Computed values

Within rev-vdW-DF2, solid C9H27B3N6 (SMILES CN(C)B1N(C)B(N(C)C)N(C)B(N(C)C)N1C) (P-1 molecular crystal with 2 formula units in the primitive unit cell) (remark: this method missed its lab check on differences between like compounds; probably too high, as the crystal has no thermal expansion or disorder) is found to have a sublimation entropy at 298 K and 1 bar of 235 J/(mol K).
solid Cu(C5H2F7N2)2 (C5H2F7N2 has SMILES N=C(C(F)=C([NH-])C(F)(F)F)C(F)(F)F) (molecular crystal, space group P-1, 4 formula units per primitive cell) was studied in rev-vdW-DF2 (remark: this method missed its lab check on differences between like compounds; probably too high, as the crystal has no thermal expansion or disorder), where its sublimation entropy at 298 K and 1 bar equals 242 J/(mol K).